- BaTiO3 in C2/c, (110) surface, 15.1 Å film: r2SCAN meta-GGA surface energy per unit area 0.49 J m⁻²
- NbMnRh6 in P4/mmm, neutral Rh-on-Mn antisite, 32-atom cell, from the pure elements: r2SCAN+rVV10 (remark: doubtful: it includes the strain energy of another functional's geometry) defect formation enthalpy ΔHf 1.15 eV
- KCN(010) surface in Cc, film 4.4 angstroms in thickness: DFT-LDA ionization potential (IP) 6.67 eV
- Mg4Au3As(10-10) surface in R-3m, film 4.0 angstroms in thickness: DFT (PBEsol) DOS within ~0.2 eV of EF 0.294 states/eV per atom